Crystal  Symmetry  Case  Theory  Remark  Result
H-terminated Ge(001)-(2×1) except at the reaction site  -  reaction SiH2Cl* + H* → SiH2* + HCl(g) (elimination from an adsorbed fragment; the group's Cl leaves with the other site's H) at neighbouring atoms of two dimers in one row (Ge-SiH2Cl and Ge-H), surface supercell of 2.56 nm²  r2SCAN+rVV10  not checked against measurements; the path ends above the lowest product, and the step's own rise may be far lower; the path's product lies well above the lowest  ΔE‡_overall, largest rise from any state to a subsequent one, desorption step included 3.01 eV
Si  Fd-3m  B on Si's site at the Frank partial of vacancy type, Burgers vector 1/3⟨111⟩, line along ⟨110⟩, fault plane (111), core structure: 5/7 ring, with every atom fourfold, one defect per 15.4 Å of line  HSE06 on r2SCAN geometries  the same calculation in r2SCAN missed its lab check  segregation energy to the dislocation for charge state -1, sign chosen so that positive means attraction 0.74 eV
monoclinic ZrO2  -  N_{O}-Y_{Zr} associate, charge +3, at a 3-fold site of O, C1 symmetry, local vibrational mode: the highest of 2  DFT-r2SCAN  its lab check passed, but had no case like this  harmonic wavenumber 1122 1/cm; harmonic vibrational frequency with the defect's ¹⁴N replaced by ¹⁵N 1099 1/cm
normal Si-O bond at the orthorhombic HfO2(100)/amorphous SiO2 interface  -  0.6 Å into the amorphous SiO2 from interface 1, total charge 0, reaction: among the atoms of Si-O + H2O, a step that breaks Hf-O, Hf-O and O-H and forms Hf-O and O-H  DFT-HSE06  one path at one site in one model; a more direct path may be much lower; not checked against measurements  forward energy barrier 1.92 eV; back-reaction barrier, E_b,rev 0.40 eV
NH-terminated TiN(111) (1 ML of NH on the sites of the next N layer)  -  Cl atom (in AlCl2; bonded to Al; accepting an H bond from N; one of 2 alike) of the adsorbed product of the step N-H* + AlCl3 → N-AlCl2* + HCl, adsorption density 1.08 nm⁻²  RPBE ΔSCF on r2SCAN+rVV10 geometries  its lab check passed, but had no case like this; an idealized termination; the product may have lower forms  Cl 2p3/2 binding energy (referenced to the Fermi level, calibrated to one measured line) 199.15 eV
SiH4 adsorbed on Ni-terminated δ-Ni2Si(100) (axes b < a < c) precovered with 2.9 PF3 per nm²  -  A = 1.05 nm²  rev-vdW-DF2  -  d_min(Si–Ni), adsorbate Si to surface Ni 2.29 angstrom; d_min(H–Ni), adsorbate H to surface Ni 1.55 angstrom; d_max(Si-H) within the adsorbate 1.79 angstrom
amorphous In-Ga-Zn oxide (In:Ga:Zn = 3:2:1)  -  In atom (bonded to 5 O and 1 H; to 6 O without the defect; 1.91 Å from the defect) at an O vacancy with one H 6.8 Å away (charge +1; as H on metal; the missing O was bonded to 2 In, 1 Ga and 1 Zn; the metals nearest to the vacant site are Zn at 1.9 Å, In at 1.9 Å, Ga at 2.3 Å, In at 2.5 Å and In at 3.4 Å)  LAK on r2SCAN geometries  such values missed their lab check, which had only other elements; a learned potential made the glass; includes a lasting rearrangement of the glass  C_Q(¹¹⁵In) -122 MHz
Ta(110) clean surface  -  reaction WF5* → WF4* + F* (further dissociation; following WF6 → WF5* + F*; the grafted W is bonded to four Ta of the surface), surface supercell of 1.23 nm²  RPBE//r2SCAN+rVV10  not checked against measurements; its electronic state is in doubt; the starting surface has a lower form  reaction energy (ΔE_rxn) -0.82 eV; reaction energy to the product, at the best site found -0.87 eV
InGaZnO4  -  primary O recoil, layered Ga/Zn-ordered structure (b < a < c), PKA bonded to 1 Ga and 3 In, 182-atom supercell at 0 K, recoil along [-0.05 1 0.05], 39° from aiming at a bonded neighbour, passing 0.5 Å from the O atom 3.3 Å ahead  r2SCAN molecular dynamics  this method missed its lab check in oxides; may be off, as a trajectory didn't conserve energy well; may depend on the k-points and the cell's size; from the kinematics of one head-on collision with a free atom  minimum incident H ion energy to transfer the threshold displacement energy (any surviving defect) 67.3 eV; minimum incident He ion energy to transfer the threshold displacement energy (any surviving defect) 23.4 eV; minimum incident B ion energy to transfer the threshold displacement energy (any surviving defect) 15.6 eV; minimum incident F ion energy to transfer the threshold displacement energy (any surviving defect) 15.1 eV; minimum incident Ar ion energy to transfer the threshold displacement energy (any surviving defect) 18.4 eV; minimum incident As ion energy to transfer the threshold displacement energy (any surviving defect) 25.9 eV
Ru  P63/mmc  ordered alloy with Os substituting for 1 of 16 Ru atoms, P-6m2 Ru15Os cell, zero net charge, [0001] tensile loading, transverse and shear stresses relaxed  RPBE  -  tensile stress (true) at 10.5% extension 39.3 GPa; tensile stress (true) at 11.1% extension 38.9 GPa; tensile stress (true) at 12.5% extension 38.4 GPa; tensile stress (true) at 15% extension 37.0 GPa
gaseous SiCpF2  -  name: (cyclopentadienyl)difluorosilicon  binary-encounter-Bethe (BEB) theory on Hartree-Fock orbitals with an ωB97M-V threshold  not checked against measurements  total electron-impact ionization cross section at 10 eV 0.344 Å²; total electron-impact ionization cross section at 12 eV 1.01 Å²
aqueous TaO(OH)2-OTaO(OH)2 + HF2⁻ reaction (Ta–O cleavage, Ta2O5 cluster model)  -  4 additional explicit water molecules, 1 M etchant, pathway in which the metal first binds the incoming group  PBE0-D3(BJ)/SMD//B3LYP-D4  this method missed its lab check; the metal has fewer neighbors than in many solids, so may react far more easily than its film; the metal may hold too few waters; ωB97M-V's barriers on metals are below measured ones; forms with a further bridge, which can be much lower, were left out  maximum Gibbs energy rise from the reactants or any minimum to a later transition state at 25 °C 51.6 kJ mol⁻¹; log₁₀(k_TST/s⁻¹) per bond (25 °C, [etchant] = 1 M) 3.7
(100) facet of HfF4  -  reaction Hf* + 4 F* + 4 iPrOH(g) → Hf vacancy + Hf(OiPr)4(g) + 4 HF(g) at a top Hf atom (originally bonded to 6 F), cell area 1.52 nm²  rev-vdW-DF2//r2SCAN+rVV10  r2SCAN+rVV10 missed its lab check on which materials etch  energy of the overall reaction per atom removed 4.36 eV
In2O3 (amorphous)  -  O atom (bonded to 4 In; 3.13 Å from the defect) (the higher in shift of 2 such) at interstitial H (charge -1; as a hydroxyl; nearest metals In at 2.5 Å, In at 2.6 Å, In at 2.7 Å, In at 2.9 Å and In at 3.0 Å)  DFT-r2SCAN  not checked against measurements; a learned potential made the glass; it may ionize in a larger cell; metals trap two of the electrons, and in HSE06 such forms are almost never as stable as charge +1; without the cell's charged background, about 0.2 eV higher per unit of positive charge; with the core hole its sign may differ  initial-state O 1s core-level shift (CLS) from the mean O binding energy in the defect-free film 0.25 eV; defect-induced initial-state shift in the O 1s binding energy of the same atom 0.17 eV
clean Cu(110) surface  -  surface Cu atom (bonded to 7 Cu, and to C and Al of the adsorbate; 0.1 Å above the adsorbate-free surface's top heavy atom; one of 2 alike) beside the adsorbed product of the step AlMe3 → AlMe2* + Me*, adsorption density 0.93 nm⁻²  r2SCAN+rVV10  the product may have lower forms  minimum bond distance r_min(Cu–Cu) 2.49 angstrom; longest Cu–Cu bond length 2.56 angstrom; interatomic distance of the Cu-C bond (substrate to adsorbate) 2.27 angstrom; interatomic distance of the Cu-Al bond (substrate to adsorbate) 2.49 angstrom
ZnS  F-43m  Ga on Zn's site at the intrinsic stacking fault on (111), charge +1  PBEsol on r2SCAN geometries  not checked against measurements  dopant segregation energy at the site closest to the fault plane, taken from the side of the polar fault with the lower dopant energy, negative values meaning segregation is favored 0.006 eV; minimum segregation energy over sites near the planar fault, for the side of the polar fault on which the defect has the lower energy, negative if bound to the fault -0.004 eV